Task: estimate the HSE06 result for a Ge dangling bond (backed by three Ge) with added Cl near the interface of Al2O3 on Ge(001) (0.5 Å into the Ge from interface 2, the lower (001) face of Ge against Al2O3) (remark: one site in one model; the site was built around H, so may be tight; a lower structure may be missing; not checked against measurements).
Answer: energy of passivation with Cl$_{2}$ molecules as the source or sink of atoms (E$_{F}$ midway between the Ge VBM and CBM, negative if exothermic) -1.00 eV and reaction energy ΔE of defect + HCl → passivated defect + 1/2 H$_{2}$ (Fermi level at Ge midgap, negative when exothermic) -0.02 eV

Q: What does r2SCAN give for a Si dangling bond (backed by two Si and one O) with added Cl near the interface of La-doped HfO2/SiO2 on Si(001) (at a depth of 0.4 Å in Si, measured from interface 4 between its lower (001) face and SiO$_{2}$) (remark: one site in one model; the site was built around H, so may be tight; a lower structure may be missing; not checked against measurements)?
A: The energy of passivation with Cl$_{2}$ molecules as the source or sink of atoms (E$_{F}$ midway between the Si VBM and CBM, negative if exothermic) is -3.17 eV and the reaction energy ΔE of defect + HCl → passivated defect + 1/2 H$_{2}$ (Fermi level at Si midgap, negative when exothermic) is -2.20 eV.

Q: What does HSE06 give for a Ga dangling bond (backed by three N) with added Cl near the interface of SiO2 on the polar faces of GaN (0.7 Å into the GaN from interface 1, the Ga face, (0001), of GaN against SiO2) (remark: one site in one model; the site was built around H, so may be tight; a lower structure may be missing; the passivant also bonds to other atoms; not checked against measurements)?
A: The passivation reaction energy E$_{r}$ (products minus reactants) using Cl$_{2}$ molecules as the reference, with the Fermi level halfway between the GaN band edges is -0.93 eV and the passivation reaction energy (negative if exothermic) from HCl, releasing 1/2 H2 (Fermi level at mid-gap of GaN) is 0.05 eV.

Task: estimate the r2SCAN result for near-interfacial V_O defect with one Cl atom added, a-SiO$_{2}$ on a-InGaZnO$_{4}$, model #2 (a-InGaZnO$_{4}$ side of interface 2, d = 1.3 Å) (remark: one site in one model; a lower structure may be missing; not checked against measurements).
Answer: reaction energy for defect passivation using Cl$_{2}$ molecules as source or sink of atoms, Fermi level at the middle of the amorphous InGaZnO$_{4}$ band gap (exothermic negative) -0.95 eV and defect passivation energy using HCl precursor, 1/2 H$_{2}$ released, mid-gap Fermi level of amorphous InGaZnO$_{4}$ (negative = energy released) 0.02 eV

Q: What does r2SCAN give for a regular Si-Si bond with added Cl near the SiO$_{2}$/Si(001) interface (model 2) (depth in Si = 1.9 Å, relative to interface 1) (remark: one site in one model; the passivant doesn't stay bonded at the defect; not checked against measurements)?
A: The energy of passivation with Cl$_{2}$ molecules as the source or sink of atoms (E$_{F}$ midway between the Si VBM and CBM, negative if exothermic) is -0.59 eV and the reaction energy ΔE of defect + HCl → passivated defect + 1/2 H$_{2}$ (Fermi level at Si midgap, negative when exothermic) is 0.38 eV.

Q: What does HSE06 give for missing O atom with Cl added, near the boundary of amorphous HfO$_{2}$ on amorphous In$_{2}$O$_{3}$ (a-In$_{2}$O$_{3}$ side of interface 1, d = 6.5 Å) (remark: one site in one model; a lower structure may be missing; not checked against measurements)?
A: The reaction energy for defect passivation using Cl$_{2}$ molecules as source or sink of atoms, Fermi level at the middle of the amorphous In$_{2}$O$_{3}$ band gap (exothermic negative) is -1.03 eV and the defect passivation energy using HCl precursor, 1/2 H$_{2}$ released, mid-gap Fermi level of amorphous In$_{2}$O$_{3}$ (negative = energy released) is -0.05 eV.

Task: estimate the HISS result for an In dangling bond (backed by two As and one O) with added Cl near the interface of HfO2 on In-terminated InAs(001) (depth 0.2 Å in InAs from interface 1, upper cation-terminated InAs(001)/HfO$_{2}$ interface) (remark: one site in one model; the site was built around H, so may be tight; a lower structure may be missing; the passivant also bonds to other atoms; not checked against measurements).
Answer: passivation reaction energy E$_{r}$ (products minus reactants) using Cl$_{2}$ molecules as the reference, with the Fermi level halfway between the InAs band edges -1.31 eV and passivation reaction energy (negative if exothermic) from HCl, releasing 1/2 H2 (Fermi level at mid-gap of InAs) -0.29 eV

Q: What does r2SCAN give for an O vacancy with added Cl near the interface of amorphous HfO2 on amorphous InGa3Zn2O8 (0.2 Å into the amorphous HfO2 from interface 1) (remark: one site in one model; includes a wider rearrangement of the stack; a lower structure may be missing; not checked against measurements)?
A: The reaction energy for defect passivation using Cl$_{2}$ molecules as source or sink of atoms, Fermi level at the middle of the amorphous InGa$_{3}$Zn$_{2}$O$_{8}$ band gap (exothermic negative) is -0.09 eV and the defect passivation energy using HCl precursor, 1/2 H$_{2}$ released, mid-gap Fermi level of amorphous InGa$_{3}$Zn$_{2}$O$_{8}$ (negative = energy released) is 0.88 eV.